Cd7S4Se3 (Imm2, orthorhombic)
functional: r2SCAN
formation energy: -0.79 eV/atom

antifluorite Mg2C, (110) biaxial strain, ε = +0.75%
functional: r2SCAN
density: 2.496 g/cm³
mean distance to the nearest neighbour: 2.348 Å
shortest distance from Mg to its first shell of neighbours: 2.348 Å
longest distance from Mg to its first shell of neighbours: 2.366 Å
strain normal to the (110) plane: -0.301 %
observed: unstrained Mg2C (cubic, Fm-3m): density 2.503 g/cm³

Zn5Cu4 intermetallic (I4/mmm, tetragonal), at 16 gigapascals
functional: r2SCAN
remark: without LO-TO splitting
highest zone-center phonon: 247 cm-1

Sr3Sc2O6 (strontium scandium oxide) (I4/mmm, tetragonal), lattice fixed to that of Sr3Al2O6
functional: HSE06
calculated band gap: 4.03 eV